Computed values

LuNaPo2(11-20) [R-3m], 4.4 Å film by PBEsol+D3 => electron affinity 3.28 eV